| crystal | symmetry | system | functional | remark | surface energy σ [J m-2] |
|---|---|---|---|---|---|
| C4 Mo1 W3 | P-6m2, no. 187 | (11-20) surface, 7.2 Å film | optPBE-vdW | doubtful: it includes the strain energy of another functional's geometry | 3.81 |